Simulation summary

Bi4CdSe7 in P-3m1
functional: r²SCAN+rVV10
valence-band separation E_v1 − E_v2: 0.11 eV

C7H3N3O4 in Pbcn
functional: r²SCAN+rVV10
valence-band separation E_v1 − E_v2: 0.00 eV

NbCu2AgSe4 in P-42m, no. 111
functional: r²SCAN+rVV10
valence-band separation E_v1 − E_v2: 0.00 eV

RuYKH6 in F-43m, no. 216
functional: DFT-r2SCAN
valence-band separation E_v1 − E_v2: 0.00 eV

Sn5Tl4S12 in P-1, no. 2
functional: r²SCAN+rVV10
valence-band separation E_v1 − E_v2: 0.06 eV

BiNaRb2Cl6 in P21/c, no. 14
functional: r²SCAN+rVV10
valence-band separation E_v1 − E_v2: 0.00 eV

Ba6AsP2N in P21/c
functional: r²SCAN+rVV10
valence-band separation E_v1 − E_v2: 0.00 eV

Au2NaF7 in C2/c, no. 15
functional: DFT-r2SCAN
valence-band separation E_v1 − E_v2: 0.00 eV

Ca3Ga2As4 in Pnnm
functional: DFT-r2SCAN
valence-band separation E_v1 − E_v2: 0.02 eV

PdZn2Cl8 in C2/m, no. 12
functional: r²SCAN+rVV10
valence-band separation E_v1 − E_v2: 0.00 eV

Rb2SHI in P21/m, no. 11
functional: r²SCAN+rVV10
valence-band separation E_v1 − E_v2: 0.01 eV

hafnium(IV) fluoride in I41/amd, no. 141
functional: DFT-r2SCAN
valence-band separation E_v1 − E_v2: 0.14 eV